When a surface Hf atom (bonded to 7 O, and to Cl of the adsorbate; 3.8 Å below the adsorbate-free surface's top heavy atom) beside intact adsorbed BCl3 on non-crystalline HfO2 carrying 6.7 fluorine atoms per nm² of surface (adsorbed at a surface density of 0.84 × 10¹⁴ per cm²) is calculated with r²SCAN ΔSCF on r²SCAN+rVV10 geometries (remark: its lab check passed, but had no case like this; one small patch, and a learned potential made the glass; the surface is metastable, as it has a lower form; its calibration, in a metal, may not carry over; less sure for a transition metal in a compound), the Hf 4f7/2 core ionization energy (relative to the vacuum level of the surface with no adsorbate, calibrated using one experimental peak) is 22.58 eV.